DFT (PBE) run on rhombohedral In2Ga2AlAs5 (R3m), (11-20) surface, 6.3 Å thick finished: theoretical band gap = 0.45 eV
HSE06@PBE run on corundum-type In2O3 (R-3c), (0001) surface, 9.7 Å film finished: theoretical band gap = 2.82 eV [expt.: bulk In2O3 (corundum (α), R-3c): optical gap = 3.7 eV]
r2SCAN meta-GGA run on orthorhombic Ti2CN (Cmmm) finished: lattice constant a = 6.069 Å, lattice constant b = 12.14 Å, lattice constant c = 4.269 Å
DFT (PBE) run on tetragonal LiNiP (P4/nmm) finished: volume = 13.5 Å³/atom
DFT (PBEsol) run on WTe2, Nb substituting for W in a sheet, 8.33% Nb finished: work function = 4.49 eV
DFT (PBE) run on zinc-blende InP, (110) surface, 16.9 Å thick finished: surface energy = 0.58 J/m2 [expt.: surface energy = 0.86 J/m² ((110) face, fracture surface energy)]
DFT (PBE) run on orthorhombic Hf2SiGeO8 (Immm) finished: electron effective mass = 0.39 m_e
r2SCAN meta-GGA run on orthorhombic Ti4Si3Ge (Fmmm), neutral V_Ge, 32-atom simulation cell finished: mean outward shift of the defect site's first shell of neighbours = -0.049 Å, largest shift of a host atom = 0.087 Å
BLYP run on rhombohedral CuNiSeTe (R3m), (11-20) surface, 5.5 Å thick (remark: doubtful: it includes the strain energy of another functional's geometry) finished: surface energy = 0.36 J/m2
SCAN run on cubic MgO (Fm-3m), (001) surface, 6.4 Å thick finished: electron affinity = 1.34 eV [expt.: MgO (Fm-3m): electron affinity = 1.2 eV]
DFT (PBE) run on tetragonal CsKNa2 (P4/mmm) finished: density of states within about 0.4 eV of the Fermi level = 0.682 states/eV per atom, energy of mixing from CsK3 and CsNa3 in the P4/mmm structure = -4.804 meV/atom
DFT (PBEsol) run on orthorhombic Ga3Al2AsSb4 (Imm2) (remark: doubtful: the gap is so narrow that the bands may be inverted) finished: hole mass (harmonic mean over directions) = 0.070 m_e